Simulation summary

[DFT-PBEsol] ScLa3Mg4 [No. 123]: formation energy = -0.06 eV per atom
[DFT-PBEsol] MnCaAsH [No. 129]: formation energy = -0.65 eV per atom